Compound & Symmetry & Method & Bulk modulus [GPa] \\
\hline
SrCaTe₆ & P-4 & PBEsol & 37 \\